Formula; Space group; System; Method; Remark; Indium-115 isotropic HFC constant [MHz]; Axial component of the ¹¹⁵In hyperfine tensor, (A∥ − a_iso)/2 [MHz]
bixbyite In2O3; Ia-3; Be-on-In substitution (BeIn), charge +1, spin 1, on the In site with 6 O at a mean 2.19 Å, about C1 symmetry, nucleus: In with 6 O at 2.12 to 2.27 Å, 2.23 Å from the atom with the most spin; r²SCAN on HSE06 geometries; "a lower, rearranged state exists; the isotropic part lacks core polarization"; -37.5; -1.34